Computed values

Crystal & Theory & Nearest-neighbor Ir-Ir distance (shortest) [angstrom] \\
\hline
Σ29 (730)[001] symmetric tilt grain boundary in fcc Ir & DFT-r2SCAN & 2.37 \\